DFT results

With DFT-PBE, we obtain for an atomically thin sheet of Ge1 Pb3 S1 Se2 Te1 (uniaxially strained by +1.5% along a shortest lattice vector) a CBM effective mass of 0.14 m_0.
With PBEsol+U, we obtain for GeCO4 (F-43m) a CBM effective mass of 0.62 m_0.
Calculations on NaLiS2 (P63/mmc) with DFT-r2SCAN yield a CBM effective mass of 0.71 m_0.
With DFT-r2SCAN, we obtain for trigonal Mg2 S3 Se1 Zn2 (P3m1) ((10-10) in-plane biaxial strain of +2.4%, no out-of-plane cell relaxation) a CBM effective mass of 0.22 m_0.
With LAK, we obtain for rhombohedral B2 Hg1 O6 Sr2 (R-3m) ((0001) in-plane biaxial strain of -3%, no out-of-plane cell relaxation) a CBM effective mass of 0.40 m_0.
Calculations on beta-TaNO (P21/c) (+2% uniaxial strain along [100]) with DFT-PBE yield a CBM effective mass of 1.04 m_0.
With GFN1-xTB (tight binding), we obtain for monoclinic Mo1 S2 Se2 W1 (Pm) (+1.5% (001) biaxial strain) (remark: doubtful: it relaxed to a cell whose proportions differ from the given one's by over 8%) a CBM effective mass of 0.78 m_0.
With PBE+D3(BJ), we obtain for rhombohedral ordered W0.5Mo0.5S2 (R3m) a CBM effective mass of 0.61 m_0.